First-principles data

formula & space group & system & theory & remark & result \\
\hline
Y$_2$PtGa$_2$ (010) & C2/m, No. 12 & film 6.4 angstroms in thickness & r²SCAN & - & average DOS within approximately ±0.2 eV of the Fermi level 0.829 states/eV per atom \\
MgCd$_2$Hg$_2$Te$_5$ (010) & Imm2, No. 44 & film 6.9 angstroms in thickness & HSE06 & - & average nearest-neighbor distance 2.781 Å; slab thickness between the outermost nuclei 5.029 Å; closest atom–atom distance 2.733 Å \\
Sc4C2SbTe & P-6m2 & neutral Te vacancy, 32-atom cell, from the pure elements & HSE06 & doubtful: it includes the strain energy of another functional's geometry & defect formation energy 2.3 eV \\
LaPTe & - & slab model of the (010) surface, slab thickness of about 8 Å, indexed in the ordered cell, Te atoms nearest the surface replaced with S & SCAN+rVV10 & - & ionization potential 4.0 eV \\
Zr3GaO & Cmcm & neutral Zr vacancy (14-fold site), 30-atom cell & r²SCAN & - & average DOS within approximately ±0.4 eV of the Fermi level 0.524 states/eV per atom \\
Ru3Co5 & Cmm2 & neutral Co vacancy (next to 8 Co and 4 Ru), 32-atom cell, Ru-rich & MACE-MPA-0 (machine-learned potential) & - & defect formation energy 2.1 eV \\
Ba$_3$CaTe$_4$ & Cmmm, No. 65 & - & DD-r²SCANH & - & computed largest gap near E$_F$ 2.805 eV; computed energy separation between the highest filled and lowest empty states 2.805 eV \\
AgBS$_2$ & - & slab model of the (001) surface, slab thickness of about 9 Å, indexed in the ordered cell, S atoms nearest the surface replaced with Te & r²SCAN & - & ionization potential 5.9 eV \\